DFT results

Task: estimate the vdW-DF2 result for the (100) surface of FePt intermetallic in No. 12 (d_slab = 4.3 Å).
Answer: density of states within about 0.2 eV of the Fermi level 0.895 states/eV per atom, spin polarisation near the Fermi level -58.79 % and largest spin moment on one atom 3.026 μB

Q: What does MS-PBEl give for a neutral vacancy on the magnesium sublattice in MgZrPdAg intermetallic in No. 216 (32-site supercell)?
A: The density of states within about 0.4 eV of the Fermi level is 0.664 states/eV per atom.